Simulation summary

- LiLa6Cu5Bi8 [I-4]: r²SCAN+rVV10 net spin moment 0.00 Bohr magnetons per atom